Calculated properties

## tetragonal SrCu2O4 (I4_1/a, no. 88)
HSE06 hybrid DFT results
onset of strong absorption (10 per μm): 2.530 eV
reflectance at 589 nm: 24.52 %
refractive index at 589 nm: 2.962
extinction coefficient at 589 nm: 0.001
refractive index at 193 nm: 1.253
extinction coefficient at 193 nm: 0.707

## monoclinic CoCu (C2, no. 5)
WC results
net magnetic moment: 0.81 μB per atom

## cubic MgHf3N4 (Pm-3m, no. 221)
PET-OMat-S (machine-learned potential) results
bulk modulus: 240 GPa

## trigonal CaMnF6 (P312, no. 149)
PBEsol+U results
net magnetic moment: 0.38 μB per atom

## tetragonal Fe4CoAl5 (P4/mmm, no. 123)
PBEsol+SOC results
density of states within about 0.2 eV of the Fermi level: 0.920 states/eV per atom
largest spin moment on one atom: 0.712 μB
largest orbital moment on one atom, in size: 0.043 μB

## monoclinic ordered GeS0.4Se1.6 (C2/m, no. 12)
DFT-LDA results
density of states within about 0.4 eV of the Fermi level: 0.321 states/eV per atom

## orthorhombic Ti2Co3NiAl10 (Amm2, no. 38)
r2SCAN meta-GGA results
longest distance from Al to its first shell of neighbours: 2.996 Å

## orthorhombic SrAg3 (Pmmn, no. 59)
MACE-MPA-0 (machine-learned potential) results
remark: without LO-TO splitting
highest zone-center phonon frequency: 143 cm⁻¹

## tetragonal V5Se4 (I4/m, no. 87)
OFR2 results
density of states within about 0.2 eV of the Fermi level: 0.734 states/eV per atom

## tetragonal AgTiPt6 (P4/mmm, no. 123)
PET-MAD-S 1.6 (machine-learned potential) results
formation energy: -0.53 eV per atom

## rhombohedral In2Tl2Al3Sb7 (R3m, no. 160)
r²SCAN-L results
computed band gap: 0.00 eV

## Ti4InPbN2 (P-6m2), on the lattice of Ti4InGeN2
DFT (PBEsol) results
density of states within about 0.2 eV of the Fermi level: 0.648 states/eV per atom